At the GGA-PBEsol level, cubic Fe₆La₁₂Sn [Im-3, No. 204] shows a crystallographic density Dx of 7.10 g cm⁻³, an energy above the convex hull of competing phases of 110 meV atom⁻¹ and a D(EF) of 1.10 per eV per atom.